Calculated properties

| Formula | Space group | System | Theory | Remark | Result |
|---|---|---|---|---|---|
| TiSn2 | Fddd | neutral Sn vacancy (4-fold site), 36-atom cell | LDA | - | density of states within about 0.4 eV of the Fermi energy 0.820 states/eV per atom |
| Ti3Cu4Si2 | P-62m | neutral Ti-on-Cu antisite (9-fold site), 27-atom cell | HSEsol | - | density of states within about 0.4 eV of the Fermi energy 0.432 states/eV per atom |
| La2Cu3Ga4Al | P-4m2, tetragonal | neutral antisite lanthanum on the gallium sublattice (site 1 of 3), 30-atom simulation cell | r2SCAN+SOC | - | density of states within about 0.4 eV of the Fermi energy 0.422 states/eV per atom |
| La2Ni2O5 | C2/c, monoclinic | gold-on-nickel substitution (6-fold site), 1 of 8 replaced | GGA-PBEsol | doubtful: the moment doesn't fit the electron count, so bands are partly filled on this k-mesh | density of states within about 0.4 eV of the Fermi energy 0.256 states/eV per atom; spin polarization ratio near the Fermi energy -27.32 %; net spin magnetization integrated over the cell 4.727 Bohr magnetons; largest local magnetic moment (spin contribution) 1.169 Bohr magnetons |
| ε-Ni3N | - | - | v2-sregTM | - | density of states within about 0.4 eV of the Fermi energy 0.699 states/eV per atom |
| YZrHCl | R3m, rhombohedral | scandium-on-yttrium substitution, 1 of 7 replaced | r²SCAN | - | density of states within about 0.4 eV of the Fermi energy 0.820 states/eV per atom |
| Sc2V2Ge2N | I4/mmm, tetragonal | gallium-on-germanium substitution, 1 of 10 replaced | GGA-PBEsol | - | density of states within about 0.4 eV of the Fermi energy 0.735 states/eV per atom |
| Ca4Pd2N | I4/mmm | neutral N vacancy, 35-atom cell | HSE12s | - | density of states within about 0.4 eV of the Fermi energy 0.402 states/eV per atom |
| Pt4Cu3 | I4/mmm, tetragonal | nickel-on-platinum substitution (site 1 of 2), 1 of 20 replaced | GGA-PBEsol | - | density of states within about 0.4 eV of the Fermi energy 0.984 states/eV per atom |
| Sc3Co2Al4 | P-6, hexagonal | - | GGA-PBEsol | - | density of states within about 0.4 eV of the Fermi energy 0.601 states/eV per atom; spin polarization ratio near the Fermi energy -7.41 %; largest local magnetic moment (spin contribution) 0.492 Bohr magnetons |
| Bi3Sb3Te8 | C2/m, monoclinic | - | GGA-PBEsol | - | density of states within about 0.4 eV of the Fermi energy 0.373 states/eV per atom; energy relative to the composition-weighted average of Bi3Te4 and Sb3Te4 in their Cmmm forms -5.784 meV per atom |
| Ca3YAu4 | Im-3m, cubic | - | WC | - | density of states within about 0.4 eV of the Fermi energy 0.637 states/eV per atom |
| RhSn2 | I4/mcm, tetragonal | arsenic-on-tin substitution, 25% As substitution | HSE | - | density of states within about 0.4 eV of the Fermi energy 0.360 states/eV per atom |
| Cr2Ni5Rh | I4/mmm, tetragonal | - | r²SCAN | doubtful: the run may have ended in a false, metastable or unconverged electronic or spin state | density of states within about 0.4 eV of the Fermi energy 1.157 states/eV per atom; spin polarization ratio near the Fermi energy 27.56 %; largest local magnetic moment (spin contribution) 2.675 Bohr magnetons |
| ScPt6Al | P4/mmm | neutral Pt-on-Al antisite, 32-atom cell | HSE | - | density of states within about 0.4 eV of the Fermi energy 0.604 states/eV per atom |
| ordered Hf1.5Zr1.5Co2Si3 | Amm2, orthorhombic | - | HSE | - | density of states within about 0.4 eV of the Fermi energy 0.514 states/eV per atom |